## bixbyite diindium trioxide, copper replacing indium (CuIn), charge 0, spin 1, on the In site with 6 O at a mean 2.18 Å, about S6 symmetry, nucleus: In with 6 O at 2.13 to 2.24 Å, 3.81 Å from the atom with the most spin, mean of 6 alike
DD-PBE0 on HSE06 geometries results
remark: the sign means little, as η is near 1
indium-115 quadrupole coupling constant eQV_zz/h: 115 MHz

## InGaZnO4 (indium gallium zinc oxide) (P2/m, #10), vacancy on the gallium sublattice (VGa), Ga and Zn ordered in rows, charge 0, spin 1/2, about C1 symmetry, nucleus: In with 6 O at 2.15 to 2.22 Å, 3.88 Å from the atom with the most spin
DD-PBE0 on HSE06 geometries results
remark: the state is in doubt
indium-115 quadrupole coupling constant eQV_zz/h: 191 MHz
integrated spin magnetization in the atom's Voronoi volume: 0.000 electrons